Computed values

formula, space group, system, method, remark, ω_max(Γ) [cm⁻¹]
monoclinic Ta7Mo, "C2/m, no. 12", -, PET-OMat-S (machine-learned potential), without LO-TO splitting, 192
EuPt5, P6/mmm, -, PET-OMat-S (machine-learned potential), without LO-TO splitting, 211
tetragonal Mg2ZrTiIr2Zn2, "P-4m2, no. 115", -, SevenNet-0 (machine-learned potential), without LO-TO splitting, 275
orthorhombic MgSc3N, "Cmmm, no. 65", -, MACE-MPA-0 (machine-learned potential), without LO-TO splitting, 401
tetragonal CdMg4S2Se3, "I-4m2, no. 119", -, PBEsol, without LO-TO splitting, 369
rhombohedral Mg4Au3In, "R-3m, no. 166", -, PET-OMAD-S (machine-learned potential), without LO-TO splitting, 246
Sr2Ag2TiSe5, C2/m, -, SevenNet-l3i5 (machine-learned potential), without LO-TO splitting, 199
trigonal Ca3Cu2Be2P4, "P-3m1, no. 164", -, r2SCAN, without LO-TO splitting, 545
α-sodium monouranate, -, +4.5% [100]/[010] shear strain, PBEsol, without LO-TO splitting, 749
SrCo2Ga2, Fddd, -, PBEsol, without LO-TO splitting, 318
tetragonal TiFe3In2, "P4/mmm, no. 123", -, PET-OMat-S (machine-learned potential), without LO-TO splitting, 221
tetragonal V4CrS4, "I4/m, no. 87", -, PET-OMat-S (machine-learned potential), without LO-TO splitting, 410